DFT results

| crystal | symmetry | theory | result |
|---|---|---|---|
| LiC2N3 | Cmc21 | r2SCAN meta-GGA | mass per unit volume 3.28 g/cc; decomposition energy (negative if stable) 460 meV atom⁻¹; atomisation energy per atom 5.06 eV atom⁻¹ |
| KNbSe2 | P63/mmc, No. 194 | r²SCAN with spin-orbit coupling | r2SCAN spin splitting at the valence band maximum 0.000 meV; valence-band-edge Rashba constant calculated with r²SCAN 0.00 eV Å; CBM spin splitting (r2SCAN) 0.000 meV; Rashba parameter at the conduction band minimum (r2SCAN) 0.00 eV Å; r2SCAN VBM valley splitting 0.000 meV |
| Mn3Co5Al2 | I4/m | r2SCAN meta-GGA | mass per unit volume 7.51 g/cc; atomisation energy per atom 4.36 eV atom⁻¹; DOS(EF) 0.47 per eV per atom |
| SmRh2Sn | Fm-3m, No. 225 | DFT (PBE) | formation energy per atom -0.7 eV atom⁻¹ |